{"formula": "Zn3Hg2Se5", "sg": "Cm", "case": "Cd at the Zn position (CdZn) (site 1 of 3), 1 in 9", "xc": "BEEF-vdW", "ΔE_sub [eV]": 0.12}
{"formula": "LuSbI6", "sg": "C2", "xc": "rVV10", "wavenumber of the lowest-lying optical phonon at the Brillouin zone centre (negative if imaginary) [cm⁻¹]": 35.50}
{"formula": "Hf2AsP", "sg": "R-3m", "xc": "MACE-MPA-0 (machine-learned potential)", "remark": "without LO-TO splitting", "highest-frequency Γ mode without LO–TO splitting [cm⁻¹]": 329}
{"formula": "L12 Pt3Cr", "sg": "Pm-3m", "case": "Pd at the Cr position (PdCr), 25% Pd", "xc": "r²SCAN+rVV10", "D(E) averaged from about 0.4 eV below to about 0.4 eV above EF [states/eV per atom]": 1.155, "spin polarisation of the electronic states near the Fermi level [%]": 36.85, "total magnetization of the cell [μB]": 8.818, "highest spin magnetic moment among all atomic sites [μB]": 3.139}